Calculated properties

Task: estimate the GFN1-xTB (tight binding) result for a gallium dopant on a germanium site (site 2 of 4) in orthorhombic ordered Ge0.4Si0.6 (space group Imm2) (1/12 substitution).
Answer: calculated gap between filled and empty levels 0.000 eV

Q: What does PBE give for a neutral Zn-on-Na antisite in NaZnP (space group P4/nmm) (24-atom cell)?
A: The calculated gap between filled and empty levels is 0.000 eV.